Calculated properties

HSE06 ΔSCF on r²SCAN geometries run on monoclinic ZrO2, Zr self-interstitial, charge +4, atom: O with 4 Zr at 1.98 to 2.28 Å, 2.0 Å from the defect (remark: such values missed their lab check) finished: O 1s BE shift referenced to the same crystallographic site in the pristine host = 1.75 eV, O 1s core-level shift with respect to the site-averaged pristine bulk value = 1.50 eV
r²SCAN ΔSCF on HSE06 geometries run on a-Al2O3/a-In3GaZn2O8 stack, O atom (bonded to 1 Al at 1.74 Å, 1 Zn at 2.04 Å and 1 In at 2.12 Å; 2.7 Å from the defect's centre; 0.7 Å into the amorphous In3GaZn2O8 from the interface) at an O vacancy (charge +2; 2.8 Å into the amorphous In3GaZn2O8 from the interface) in a stack (remark: atoms' shifts narrowly missed their lab check; one small model of the interface; includes a wider rearrangement of the stack; atoms move off their sites) finished: O 1s CLS vs. the same atom with the defect absent = -0.21 eV